r2SCAN run on La2BaO4 in Cmcm finished: shear modulus = 35 GPa, Young's modulus = 95 GPa
r2SCAN run on AlScBeZnO5 in Pbam finished: shear modulus = 69 GPa, Young's modulus = 185 GPa
r2SCAN run on GeSi35C36 in P3m1 finished: shear modulus = 199 GPa, Young's modulus = 461 GPa
r2SCAN run on La2InGe2 in P4/mbm finished: shear modulus = 35 GPa, Young's modulus = 88 GPa
r2SCAN run on Li7Ag2Ta15O44 in R3 finished: shear modulus = 47 GPa, Young's modulus = 130 GPa
r2SCAN run on TiCoB3 in Cmcm finished: shear modulus = 228 GPa, Young's modulus = 538 GPa
r2SCAN run on hexagonal Co17Y2 finished: shear modulus = 62 GPa, Young's modulus = 164 GPa
r2SCAN run on Ti4Sc5N7 in C2/m finished: shear modulus = 140 GPa, Young's modulus = 338 GPa
r2SCAN run on HfBi2O4S in P4/mmm finished: shear modulus = 45 GPa, Young's modulus = 120 GPa
r2SCAN run on Mo3Sb in Pm-3n finished: shear modulus = 103 GPa, Young's modulus = 270 GPa
r2SCAN run on Sr2PtO4 in I41/acd finished: shear modulus = 29 GPa, Young's modulus = 82 GPa
r2SCAN run on PbBi2Nb2O9 (lead bismuth niobate) in Cmc2_1 finished: shear modulus = 42 GPa, Young's modulus = 104 GPa
r²SCAN+rVV10 run on BaAc2GeSe2 in Pmma finished: shear modulus = 31 GPa, Young's modulus = 77 GPa
r2SCAN run on AlMn2Te4 in Fd-3m finished: shear modulus = 22 GPa, Young's modulus = 58 GPa
r2SCAN run on Zr4InN5 in I4/m finished: shear modulus = 136 GPa, Young's modulus = 343 GPa
r2SCAN run on Ta4Zr3Ba8O24 in Cmmm finished: shear modulus = 83 GPa, Young's modulus = 208 GPa